DFT results

| Compound | Space group | Case | Method | Lowest ω_opt(Γ) (< 0 if imaginary) [cm^-1] |
|---|---|---|---|---|
| RhV | Cmmm, #65 | uniaxially strained by +1.6% along [001], zero transverse strain | r2SCAN meta-GGA | 139.4 |